First-principles data

## zinc-blende GaAs (space group F-43m), N on As's site, charge 0, atom: As with 4 Ga at 2.45 to 2.50 Å, 3.9 Å from the defect
r²SCAN ΔSCF results
remark: such values missed their lab check; one k-point can split like atoms by about 0.3 eV
As 3d core-level shift relative to the perfect crystal: -0.02 eV
As 3d BE shift due to initial-state effects, relative to the perfect lattice: 0.00 eV
final-state term of the As 3d CLS (referenced to the defect-free bulk): -0.02 eV

## zinc-blende AlAs (space group F-43m), vacancy of As, charge -1, atom: As with 4 Al at 2.44 to 2.48 Å, 4.0 Å from the defect
r²SCAN ΔSCF results
remark: such values missed their lab check
As 3d core-level shift relative to the perfect crystal: -0.44 eV
As 3d BE shift due to initial-state effects, relative to the perfect lattice: -0.38 eV
final-state term of the As 3d CLS (referenced to the defect-free bulk): -0.06 eV

## CuAu-type In<sub>0.5</sub>Ga<sub>0.5</sub>As, substitutional hafnium impurity at the gallium site, In and Ga in alternate (001) planes (the real alloy is mostly random), charge +1, atom: As with 1 Ga at 2.50 Å, 1 Hf at 2.58 Å and 2 In at 2.66 Å, 2.6 Å from the defect
PBEsol ΔSCF on r²SCAN geometries results
remark: such values missed their lab check; one k-point can split like atoms by about 0.3 eV
As 3d core-level shift relative to the perfect crystal: 0.10 eV

## c-boron monoarsenide, substitutional antimony impurity at the boron site, charge 0, atom: As with 3 B at 2.03 to 2.05 Å and 1 Sb at 2.51 Å, 2.5 Å from the defect
PBEsol ΔSCF on r²SCAN geometries results
remark: such values missed their lab check; less sure, as charge may have moved towards the hole
As 3d core-level shift relative to the perfect crystal: -0.12 eV

## alpha-quartz SiO2 (space group P3221), As on Si's site next to Ge on Si's site, charge +1, atom: As with 4 O at 1.68 Å, part of the defect
r²SCAN ΔSCF results
remark: such values missed their lab check
As 3d binding energy minus that of arsenic substituting for silicon in charge state +1: -0.14 eV
initial-state term of ΔE<sub>B</sub>(As 3d) (reference: As on the Si site, defect charge +1): -0.11 eV
final-state contribution to the As 3d core-level shift relative to As on the Si site in charge state +1: -0.03 eV

## Al2O3 on As-terminated In0.5Ga0.5As(001), As atom (bonded to 1 Al at 2.47 Å, 1 As at 2.55 Å, 1 Ga at 2.55 Å and 1 In at 2.75 Å; 2.5 Å from the defect's centre; 1.1 Å into the In0.5Ga0.5As from the interface) at an As dangling bond (backed by one Al, one Ga and one In) (charge +1; 0.9 Å into the In0.5Ga0.5As from the interface) in a stack
HSE06 ΔSCF results
remark: atoms' shifts narrowly missed their lab check; one small model of the interface; the alloy is an ordered stand-in; atoms move off their sites; the defect has rebonded away from its first site
As 3d BE shift vs. the same atom without the defect: 1.38 eV

## In<sub>0.5</sub>Al<sub>0.5</sub>As/In<sub>0.5</sub>Ga<sub>0.5</sub>As(001) with the In<sub>0.5</sub>Al<sub>0.5</sub>As coherently strained to the substrate, As atom (bonded to 2 Ga at 2.49 Å and 2 In at 2.62 Å; 9.5 Å into the In0.5Ga0.5As from the interface) in a stack
r²SCAN ΔSCF on HSE06 geometries results
remark: atoms' shifts narrowly missed their lab check; one small model of the interface; the alloy is an ordered stand-in
As 3d core-electron binding energy shift (ΔCEBE), with the In<sub>0.5</sub>Ga<sub>0.5</sub>As interior average set to zero: 0.00 eV

## diamond (carbon), arsenic-vacancy complex, charge -1, atom: As with 6 C at 1.99 Å, part of the defect
HSE06 ΔSCF on r²SCAN geometries results
remark: such values missed their lab check
As 3d binding energy minus that of arsenic substituting for carbon in charge state +1: -3.18 eV

## Si (elemental silicon), arsenic interstitial defect, charge -1, atom: As with 6 Si at 2.26 to 2.91 Å, part of the defect
PBEsol ΔSCF on r²SCAN geometries results
remark: such values missed their lab check; one k-point can split like atoms by about 0.3 eV
As 3d binding energy minus that of arsenic substituting for silicon in charge state +1: -2.36 eV